compound & system & functional & remark & excess stress per surface in the direction of the 5.04 Å cell edge (positive values tensile) [N/m] & excess stress per surface transverse to the 5.04 Å cell edge (positive values tensile) [N/m] & absolute in-plane excess shear stress per surface parallel to the 5.04 Å cell edge [N/m] \\
\hline
freestanding Hf0.5Zr0.5O2 membrane with (101) faces and 8 cation layers, derived from the polar oIII polymorph (Pca2_1) & polar axis along c, alternating Hf and Zr planes, 1 H2O adsorbed per 37 Å² surface cell on each side & r2SCAN+rVV10 & not checked against measurements; includes the effect of the field from its faces' net charge; it may have no barrier to the lower form; only metastable & -2.87 & 1.27 & 0.50 \\
slab model of the tetragonal HfO2 (110) surface (P42/nmc, free-standing, 6 cation layers) & hkl in the 3.6 × 3.6 × 5.2 Å cell setting, NH-for-O substitution at 1 per 26 Å² on each face & r2SCAN+rVV10 & not checked against measurements; the film left that phase as it relaxed, and what it became depends on the search & 3.86 & 7.64 & 5.71 \\